Simulation summary

amorphous SiO2 surface bearing 4.1 OH groups per nm², tricarbonyl(1,3-cyclohexadiene)ruthenium adsorbed on a full inhibitor layer of acetic acid (bound by AcOH + OH* → C2H3O2* + H2O; 3.4 per nm²), A = 1.45 nm² per cell; transition-state theory on r²SCAN+rVV10 (remark: not checked against measurements; one patch of a glass that a learned potential made; the slab has a lower form; with estimated vibrations); molecular desorption activation energy from the local Arrhenius slope at 250 °C 0.62 eV; log10 of the frequency factor for molecular desorption in s⁻¹ at 250 °C 18.1; base-10 logarithm of the rate constant for desorption of the intact molecule in s⁻¹ at 150 °C 10.6; base-10 logarithm of the rate constant for desorption of the intact molecule in s⁻¹ at 250 °C 12.1; base-10 logarithm of the rate constant for desorption of the intact molecule in s⁻¹ at 350 °C 13.0
gas-phase SH⁺ formation via e⁻ + Ta(SH)4 → Ta(SH)3 + SH⁺ + 2e⁻; B2GP-PLYP-D3(BJ)//ωB97X-D3(BJ) (remark: not checked against measurements; a ground state's spin is unsure); thermodynamic threshold energy at 0 K 14.05 eV
copper in Fm-3m, densely packed step exposing a triangular microfacet (step B) on the (111) facet, unreconstructed, monatomic step, from vicinal (221), terrace width 7.3 Å; DFT-PBEsol (remark: such dipoles came out smaller than the few measured ones); step dipole per period along the edge (positive values lower the work function) 0.145 D
gas-phase dissociation HiPr-fmd⁺ → CH3CHNHCHNCH(CH3)2 + CH3⁺, parent molecule: N,N'-diisopropylformamidine; ωB97M-V//ωB97X-D3(BJ) (remark: not checked against measurements); E_diss at 0 K 5.34 eV
a free-standing (001) film of 8 cation layers cut from polar orthorhombic (Pca21) Hf0.5Zr0.5O2, polar axis c, Hf and Zr in alternate planes, with 2 H2O taken up on each face per 26 Å² cell, faces named by its polarization as cut; r²SCAN+rVV10 (remark: not checked against measurements; the film left that phase as it relaxed, and what it became depends on the search); cation sublattice layer spacing L7–L8 (L1 at the positive face of the polarization P) 2.769 angstrom
gas-phase electron-impact dissociative ionization e + RhF2(NH2) → RhF2⁺ + NH2 + 2e; CCSD(T)//ωB97X-D3(BJ) (remark: not checked against measurements; a ground state's spin is unsure); thermodynamic threshold energy at 0 K 12.72 eV
zircon-type hafnium silicate, substitutional phosphorus on the silicon site (P(Si)), M_tot = 0 μ_B at q = +1, M_tot = 1 μ_B at q = 0; HISS (remark: one charge is never the lowest (negative U); such values missed their lab check); vertical optical ionization energy, electron to the conduction band, initial charge state 0 4.06 eV; Eem for hole capture at q = 0 (vertical, if radiative) 4.15 eV
MoF6/CH3CH2OH thermal ALD process for Mo on Mo(110), doses: 10 Pa for 2 s then 100 Pa for 10 s, with 5 s purges; a mean-field microkinetic model on rev-vdW-DF2 (worse than guessing on published processes) (remark: this model missed its lab check; no growth of Mo; that may be false, as this functional puts deposition too far uphill); net Mo GPC at 100 °C 0.00 atoms/nm²; net Mo GPC at 200 °C 0.00 atoms/nm²
amorphous HfO2 surface bearing 6.7 OH groups per nm², H2O adsorbed on a full inhibitor layer of hexamethyldisilazane (bound by SiMe3(NHSiMe3) + H* → SiC3H9* + SiC3H11N; 2.5 per nm²), A = 1.19 nm² per cell; transition-state theory on r²SCAN+rVV10 (remark: this method missed its lab check on layers' densities and losses; one patch of a glass that a learned potential made); molecular desorption activation energy from the local Arrhenius slope at 250 °C 0.91 eV; log10 of the frequency factor for molecular desorption in s⁻¹ at 250 °C 16.5; base-10 logarithm of the rate constant for desorption of the intact molecule in s⁻¹ at 150 °C 5.7; base-10 logarithm of the rate constant for desorption of the intact molecule in s⁻¹ at 250 °C 7.8; base-10 logarithm of the rate constant for desorption of the intact molecule in s⁻¹ at 350 °C 9.2; base-10 logarithm of the rate constant for desorption of the intact molecule in s⁻¹ at 450 °C 10.2
B20 rhodium germanide in P213, r2SCAN lattice parameters and atomic positions; r²SCAN with spin–orbit coupling + Boltzmann transport with a constant relaxation time (remark: the same calculation in r2SCAN missed its lab check on Hall coefficients for a constant mean free path; the mean Hall coefficient's sign depends on the scattering that is assumed); 295 K ordinary Hall coeff. (low field, − for electrons, + for holes) 14.0 ×10⁻¹⁰ m³/C
single gas-phase pair of neutral Se and Lu atoms, lowest state found, E_int/Vnn, with Vnn the nuclear repulsion energy; scalar-relativistic r²SCAN (remark: not checked against measurements); screening function at an interatomic distance of 0.8 Å 0.0113; screening function at an interatomic distance of 0.9 Å 0.00779; screening function at an interatomic distance of 1 Å 0.00543; screening function at an interatomic distance of 1.1 Å 0.00379; screening function at an interatomic distance of 1.2 Å 0.00266; screening function at an interatomic distance of 1.3 Å 0.00187
single Ni atom on suspended single-layer 1T-ZrS2 with one V_S in the top face; r²SCAN+rVV10 (remark: not checked against measurements); out-of-plane diffusion barrier across the sheet from the top side, from the landing site 1.48 eV; energy barrier for penetration through the sheet from below, measured from the landing site 2.09 eV